Simulation summary

Compound	Space group	Method	Result
SrIrPdGaSn	P4/nmm	r2SCAN meta-GGA	Ir quadrupolar coupling magnitude 433 MHz; maximum iridium nuclear quadrupole resonance (NQR) frequency 217 MHz
tetragonal SrIr₂Zn₂ intermetallic	I4/mmm	r2SCAN meta-GGA	Ir quadrupolar coupling magnitude 204 MHz; maximum iridium nuclear quadrupole resonance (NQR) frequency 102 MHz
tetragonal lanthanum ruthenium iridium germanide LaRuIrGe₂	I4̄m2	r2SCAN meta-GGA	Ru quadrupolar coupling magnitude 6.81 MHz; maximum ruthenium nuclear quadrupole resonance (NQR) frequency 2.04 MHz; Ir-site Vzz 6.78 ×10²¹ V/m²; EFG asymmetry parameter η at the Ir site 0.00; Ir quadrupolar coupling magnitude 134 MHz; maximum iridium nuclear quadrupole resonance (NQR) frequency 66.9 MHz
C10H16Br3HgN	P-1	r²SCAN+rVV10	Hg quadrupolar coupling magnitude 284 MHz; maximum mercury nuclear quadrupole resonance (NQR) frequency 150 MHz
tetragonal La₂IrIn intermetallic	P4/mmm	r2SCAN meta-GGA	Ir quadrupolar coupling magnitude 141 MHz; maximum iridium nuclear quadrupole resonance (NQR) frequency 70.6 MHz
monoclinic cobalt gold telluride CoAuTe₄	C2/m	r²SCAN+rVV10	Au quadrupolar coupling magnitude 290 MHz; maximum gold nuclear quadrupole resonance (NQR) frequency 145 MHz
tetragonal iridium gold boride Ir₂AuB₂	I4/mmm	r2SCAN meta-GGA	Au quadrupolar coupling magnitude 146 MHz; maximum gold nuclear quadrupole resonance (NQR) frequency 73.2 MHz
tetragonal LaIrGa₂Al₄ intermetallic	P4/mmm	r2SCAN meta-GGA	Ir quadrupolar coupling magnitude 148 MHz; maximum iridium nuclear quadrupole resonance (NQR) frequency 74.2 MHz
monoclinic Mn₂Rh₃Ir₂ intermetallic	C2/m	r2SCAN meta-GGA	Ir quadrupolar coupling magnitude 25.6 MHz; maximum iridium nuclear quadrupole resonance (NQR) frequency 13.3 MHz
monoclinic PdAuGa₂ intermetallic	C2/m	r2SCAN meta-GGA	Au quadrupolar coupling magnitude 422 MHz; maximum gold nuclear quadrupole resonance (NQR) frequency 228 MHz
monoclinic lanthanum gold telluride LaAuTe₂	Pm	r²SCAN+rVV10	Au quadrupolar coupling magnitude 670 MHz; maximum gold nuclear quadrupole resonance (NQR) frequency 336 MHz
orthorhombic Y₂IrAuIn₄ intermetallic	Amm2	r2SCAN meta-GGA	Au quadrupolar coupling magnitude 181 MHz; maximum gold nuclear quadrupole resonance (NQR) frequency 94.9 MHz
hexagonal Cl2 Cs1 Hg1 N1 O3	P6₃/mmc	r2SCAN meta-GGA	Hg quadrupolar coupling magnitude 519 MHz; maximum mercury nuclear quadrupole resonance (NQR) frequency 260 MHz; N-site Vzz 0.098 ×10²¹ V/m²; N quadrupolar coupling magnitude 0.049 MHz; maximum nitrogen nuclear quadrupole resonance (NQR) frequency 0.037 MHz
trigonal IrAuSn₂ intermetallic	P3̄m1	r2SCAN meta-GGA	Au quadrupolar coupling magnitude 403 MHz; maximum gold nuclear quadrupole resonance (NQR) frequency 201 MHz
orthorhombic titanium gold silicide TiAuSi	Pnma	r2SCAN meta-GGA	Au quadrupolar coupling magnitude 118 MHz; maximum gold nuclear quadrupole resonance (NQR) frequency 65.9 MHz
rhombohedral NiAu₆Zn₁₂ intermetallic	R3̄m	r2SCAN meta-GGA	Au quadrupolar coupling magnitude 236 MHz; maximum gold nuclear quadrupole resonance (NQR) frequency 130 MHz